Q: What does DFT (PBEsol) give for ordered ZnS₀.₇₅Se₀.₂₅ (P3m1, #156)?
A: The bulk modulus B is 76 GPa.

Q: What does DFT (PBEsol) give for Ge₄N₈SiSn (Pm, #6) (-0.8% axial strain in the [100] direction)?
A: The longest Ge bond length in the first coordination shell is 1.892 Å and the average strain perpendicular to the loading direction is 0.215 %.